With HSE06-D3(BJ)//r2SCAN+rVV10, we obtain for the reaction O-H* + GeH4 → O-GeH3* + H2 (first ligand exchange) on α-cristobalite SiO2(101) surface with 4.9 single silanol groups/nm² (1.63 nm² cell) (remark: not checked against measurements) an adsorption energy before reaction (negative if bound) of -0.27 eV, a reaction energy (from the separated reactants to the separated products) of -0.19 eV, a reaction energy (from the separated reactants to the adsorbed products, before desorption) of -0.28 eV and a desorption energy of the gaseous product of 0.09 eV.